Computed values

Crystal	Symmetry	Case	Method	Remark	Result
titanium trialuminide (TiAl3)	I4/mmm, tetragonal	interstitial N atom (N(i)), most stable position, N coordination: 4 Al + 2 Ti, N source: N2(g)	RPBE on rescaled r²SCAN geometries	not checked against measurements	dissolution energy neglecting zero-point vibrations -0.36 eV; zero-point-corrected dissolution energy (zero-point term from r²SCAN) -0.35 eV
interstitially incorporated In in amorphous Ta2N	-	largest interstitial voids as initial sites, relaxed, arithmetic mean over sites	PBEsol on r²SCAN geometries	not checked against measurements; a learned potential made the glass	E_sol (ref. bulk In) 1.14 eV
densified vitreous SiO2	-	one Kr atom, deepest energy well in a single cell, centered 2.95 Å from the closest atom of the undisturbed matrix, with a closest contact of 3.03 Å between Kr and O	PBE0-D3(BJ) on r²SCAN+rVV10 geometries	not checked against measurements; the glass is a bond-switching model	incorporation energy E_inc (free-gas reference, negative means bound) -0.01 eV
zirconium(III) nitride (ZrN)	Fm-3m, cubic	Si replacing N (Si(N))	optB86b-vdW on r²SCAN geometries	not checked against measurements	solution energy of Si relative to bulk Si and N2 5.78 eV
WSi2	I4/mmm	Ti on Si's site, rich limits set by the pure elements or spontaneous vacancies, ignoring other compounds	optB86b-vdW on r²SCAN geometries	not checked against measurements; may not be converged with the cell's size	dissolution energy of Ti from bulk Ti (W-rich) 0.37 eV; dissolution energy of Ti from bulk Ti (Si-rich) 0.84 eV
MoN	Pnma	Cu on Mo's site	RPBE on r²SCAN geometries	not checked against measurements; the perfect host can distort, which makes this less sure	solution energy of Cu relative to bulk Cu and bulk Mo 1.86 eV
ditantalum carbide (Ta2C)	P-3m1, trigonal	interstitial Ag atom (Ag(i))	r²SCAN	not checked against measurements; a lower, disordered structure isn't counted	dissolution energy of Ag, referenced to bulk Ag 8.47 eV
porous organosilicate glass (SiCOH) with two methyl groups to three Si (modelled as Si27C18O45H54)	-	one Kr atom, at one cell's lowest site, centred 3.15 Å from the nearest atom of the undisturbed glass, closest contact Kr to H 3.21 Å	r²SCAN+rVV10	not checked against measurements; the glass is a bond-switching model	incorporation energy E_inc (free-gas reference, negative means bound) -0.24 eV; zero-point correction to the dissolution energy 0.01 eV
Ni2Si	Pnma	F trapped at a vacancy of Ni, the lowest of the inequivalent Ni sites, F next to 1 Si, including the vacancy's formation, F taken from F2 gas, removed Ni referred to the pure element	r²SCAN+rVV10 on rescaled r²SCAN geometries	not checked against measurements	dissolution energy neglecting zero-point vibrations 0.26 eV; zero-point-corrected dissolution energy (zero-point term from r²SCAN) 0.28 eV
hydrogenated amorphous silicon nitride (SiN:H) with 20% H (modelled as Si44N62H26)	-	one CO molecule, at one cell's lowest site, centred 2.07 Å from the nearest atom of the undisturbed glass, closest contact C to H 2.00 Å	r²SCAN+rVV10	not checked against measurements; the glass is a bond-switching model; for the intact gas, which may also react with the glass	incorporation energy E_inc (free-gas reference, negative means bound) 0.20 eV; zero-point correction to the dissolution energy 0.05 eV
an extra Y atom in organosilicate glass (SiCOH) with two methyl groups to three Si	-	charge +1, Fermi level at mid-gap, mean over cells' lowest sites	r²SCAN+rVV10 on r²SCAN geometries	not checked against measurements; the glass is a bond-switching model	E_sol (ref. bulk Y) -0.87 eV; dissolution energy with respect to a free Y atom -5.20 eV
extra Cu atom in porous organosilicate glass (SiCOH) with two methyl groups to three Si	-	charge state q = +2, electron chemical potential at midgap, average over the cells' most stable sites	r²SCAN	not checked against measurements; the glass is a bond-switching model	E_sol (ref. bulk Cu) 5.78 eV; dissolution energy with respect to a free Cu atom 1.88 eV
W2C	P-31m	Si on C's site, the lowest of the inequivalent sites, rich limits set by the pure elements or spontaneous vacancies, ignoring other compounds	PBEsol on r²SCAN geometries	not checked against measurements	dissolution energy of Si from bulk Si (W-rich) 3.32 eV; dissolution energy of Si from bulk Si (C-rich) 3.53 eV
fluorinated silica glass (SiOF) at 7 at.% F (simulated as Si36F8O68)	-	one Cl2 molecule, deepest energy well in a single cell, centered 2.72 Å from the closest atom of the undisturbed matrix, with a closest contact of 2.97 Å between Cl and O	r²SCAN on r²SCAN+rVV10 geometries	not checked against measurements; the glass is a bond-switching model	incorporation energy E_inc (free-gas reference, negative means bound) -0.11 eV
nickel monosilicide (NiSi)	Pnma, orthorhombic	Zn replacing Si (Zn(Si))	PBEsol on r²SCAN geometries	not checked against measurements	solution energy of Zn relative to bulk Zn and bulk Si 0.72 eV
interstitially incorporated Al in amorphous Ga2O3	-	charge state q = +3, electron chemical potential at midgap, average over the cells' most stable sites	PBEsol on r²SCAN geometries	not checked against measurements; a learned potential made the glass	E_sol (ref. bulk Al) -6.01 eV; dissolution energy with respect to a free Al atom -9.81 eV